Calculated properties

r2SCAN+rVV10 run on Cs4K4CrO5(N3)3F [P1], (10-2) surface, no spin (remark: perhaps lowered by a distortion) finished: surface energy γ = 0.26 J/m2
r2SCAN+rVV10 run on rubidium indium oxide RbInO2 [I-42d], (110) face finished: surface energy γ = 1.05 J/m2
r2SCAN run on antiperovskite Mn3PtN [Pm-3m], (310) surface finished: surface energy γ = 1.64 J/m2
r2SCAN+U run on manganese hafnium oxide MnHfO3 [R3c], (11-26) face finished: surface energy γ = 1.57 J/m2
r2SCAN+rVV10 run on AgAuNb4Br4F24 [P-1], (102) surface finished: surface energy γ = 0.15 J/m2
r2SCAN run on sodium aluminum telluride NaAlTe2 [C2/m], (100) face finished: surface energy γ = 0.14 J/m2
r2SCAN run on CsSrI3 [Pnma], (101) surface finished: surface energy γ = 0.16 J/m2
r2SCAN run on Ta-Nb-W-Bi compound TaNb5WBi [Pmm2], (100) face finished: surface energy γ = 2.10 J/m2
r2SCAN run on WVLaKO6(10-11) surface [R-3] finished: surface energy γ = 1.22 J/m2
r2SCAN run on Zn2Mn6CN(100) surface [P4/mmm] finished: surface energy γ = 1.41 J/m2
r2SCAN run on CaSiO3 [I4/mcm], (111) surface finished: surface energy γ = 0.88 J/m2
r2SCAN run on Re2IrRhCu2S8(105) surface [I-4] (remark: perhaps lowered by a distortion) finished: surface energy γ = 1.01 J/m2
r2SCAN+D4 run on Hf2SeBr2(0001) surface [P63/mmc] finished: surface energy γ = 0.10 J/m2
r2SCAN run on barium nickel arsenide Ba2NiAs2 [Cmcm], (130) face, no spin finished: surface energy γ = 0.45 J/m2
r2SCAN run on Fe4Mn3CrTi3Zr(111) surface [Pm] finished: surface energy γ = 2.44 J/m2
r2SCAN run on CuBS2 [I-42d], (102) surface finished: surface energy γ = 0.46 J/m2